Calculated properties

nitrogen grain-boundary diffusion along the CSL Σ5 (310)[001] symmetric tilt boundary in face-centred cubic rhodium; r2SCAN (remark: this method missed its lab check); ΔE for moving the solute from its most stable bulk Rh site to the segregation site (negative = downhill) -1.34 eV